First-principles data

Formula & Space group & Method & Result \\
\hline
K$_3$Tl(SeO$_3$)$_2$ & P$\bar{3}$ & r2SCAN & m*$_{DOS}$ (electrons) 2.9 m_e; CB effective density of states at 300 K 1.3e+20 cm⁻³; spacing of the two lowest CBs 0.00 eV; hole effective mass m$_p$* 0.93 m_e; hole density-of-states effective mass 1.0 m_e; N$_v$ at 300 K 2.5e+19 cm⁻³ \\
Na$_5$P$_3$O$_{10}$ & C2/c & r2SCAN & m*$_{DOS}$ (electrons) 0.53 m_e; CB effective density of states at 300 K 9.8e+18 cm⁻³; spacing of the two lowest CBs 0.28 eV; hole effective mass m$_p$* 22 m_e; hole density-of-states effective mass 14 m_e; N$_v$ at 300 K 1.4e+21 cm⁻³ \\
RaCe$_2$MnS$_5$ & I4/mcm & r2SCAN & m*$_{DOS}$ (electrons) 0.69 m_e; CB effective density of states at 300 K 1.4e+19 cm⁻³; spacing of the two lowest conduction bands in the spin channel of the CBM 0.16 eV; separation between the spin-up and spin-down conduction band minima 0.32 eV; hole effective mass m$_p$* 34 m_e; hole density-of-states effective mass 9.2 m_e \\
Cs$_2$SeO$_3$ & P$\bar{3}$m1 & r2SCAN & m*$_{DOS}$ (electrons) 6.5 m_e; CB effective density of states at 300 K 4.2e+20 cm⁻³; spacing of the two lowest CBs 0.11 eV; hole effective mass m$_p$* 3.9 m_e; hole density-of-states effective mass 6.7 m_e; N$_v$ at 300 K 4.4e+20 cm⁻³ \\
BaCaMgTe$_3$ & Cmcm & r2SCAN+rVV10 & m*$_{DOS}$ (electrons) 0.46 m_e; CB effective density of states at 300 K 7.9e+18 cm⁻³; spacing of the two lowest CBs 0.43 eV; hole effective mass m$_p$* 0.68 m_e; hole density-of-states effective mass 0.98 m_e; N$_v$ at 300 K 2.4e+19 cm⁻³ \\
BaHfWN4 & P21/m & r2SCAN & m*$_{DOS}$ (electrons) 3.1 m_e; CB effective density of states at 300 K 1.4e+20 cm⁻³; spacing of the two lowest CBs 0.11 eV; hole effective mass m$_p$* 1.6 m_e; hole density-of-states effective mass 5.1 m_e; N$_v$ at 300 K 2.9e+20 cm⁻³ \\
AgTiO(AsO$_4$) & C2/c & r2SCAN & m*$_{DOS}$ (electrons) 1.6 m_e; CB effective density of states at 300 K 5e+19 cm⁻³; spacing of the two lowest CBs 0.24 eV; hole effective mass m$_p$* 5.5 m_e; hole density-of-states effective mass 9.2 m_e; N$_v$ at 300 K 7e+20 cm⁻³ \\
LiNiF4 & P21/c & r2SCAN+U & m*$_{DOS}$ (electrons) 5.8 m_e; CB effective density of states at 300 K 3.5e+20 cm⁻³; spacing of the two lowest conduction bands in the spin channel of the CBM 0.01 eV; separation between the spin-up and spin-down conduction band minima 1.42 eV; hole effective mass m$_p$* 2.9 m_e; hole density-of-states effective mass 2.0 m_e \\
C$_{25}$H$_{27}$N$_3$O$_4$ & P1 & r2SCAN+rVV10 & m*$_{DOS}$ (electrons) 8.1 m_e; CB effective density of states at 300 K 5.8e+20 cm⁻³; spacing of the two lowest CBs 1.35 eV; hole effective mass m$_p$* 6.0 m_e; hole density-of-states effective mass 6.1 m_e; N$_v$ at 300 K 3.8e+20 cm⁻³ \\
ordered AlSb$_{0.125}$As$_{0.875}$ & F$\bar{4}$3m & r2SCAN & m*$_{DOS}$ (electrons) 0.28 m_e; CB effective density of states at 300 K 3.6e+18 cm⁻³; spacing of the two lowest CBs 0.26 eV; hole effective mass m$_p$* 0.50 m_e; hole density-of-states effective mass 1.6 m_e; N$_v$ at 300 K 5.1e+19 cm⁻³ \\
K3Mg2PaO6 & C2/m & r2SCAN & m*$_{DOS}$ (electrons) 23 m_e; CB effective density of states at 300 K 2.9e+21 cm⁻³; spacing of the two lowest CBs 0.57 eV; hole effective mass m$_p$* 2.2 m_e; hole density-of-states effective mass 3.2 m_e; N$_v$ at 300 K 1.4e+20 cm⁻³ \\
Sr$_5$Si$_2$N$_6$ & C2/m & r2SCAN & m*$_{DOS}$ (electrons) 0.46 m_e; CB effective density of states at 300 K 7.8e+18 cm⁻³; spacing of the two lowest CBs 0.56 eV; hole effective mass m$_p$* 2.2 m_e; hole density-of-states effective mass 3.3 m_e; N$_v$ at 300 K 1.5e+20 cm⁻³ \\
LaAu$_2$(SO$_4$)$_4$ & C2/m & r2SCAN & m*$_{DOS}$ (electrons) 13 m_e; CB effective density of states at 300 K 1.1e+21 cm⁻³; spacing of the two lowest conduction bands in the spin channel of the CBM 0.16 eV; separation between the spin-up and spin-down conduction band minima 0.00 eV; hole effective mass m$_p$* 7.1 m_e; hole density-of-states effective mass 3.7 m_e \\
NaNi$_2$S$_3$ & P$\bar{3}$m1 & r2SCAN & m*$_{DOS}$ (electrons) 3.8 m_e; CB effective density of states at 300 K 1.8e+20 cm⁻³; spacing of the two lowest CBs 0.79 eV; hole effective mass m$_p$* 3.7 m_e; hole density-of-states effective mass 4.7 m_e; N$_v$ at 300 K 2.5e+20 cm⁻³ \\
FrRb$_2$Au$_3$Sb$_2$ & R$\bar{3}$m & r2SCAN+rVV10 & m*$_{DOS}$ (electrons) 0.31 m_e; CB effective density of states at 300 K 4.4e+18 cm⁻³; spacing of the two lowest CBs 0.56 eV; hole effective mass m$_p$* 0.50 m_e; hole density-of-states effective mass 2.1 m_e; N$_v$ at 300 K 7.9e+19 cm⁻³ \\
C$_{12}$H$_{13}$N$_2$O$_8$V & P$\bar{1}$ & r2SCAN+rVV10 & m*$_{DOS}$ (electrons) 5.2 m_e; CB effective density of states at 300 K 3e+20 cm⁻³; spacing of the two lowest CBs 0.15 eV; hole effective mass m$_p$* 30 m_e; hole density-of-states effective mass 14 m_e; N$_v$ at 300 K 1.3e+21 cm⁻³ \\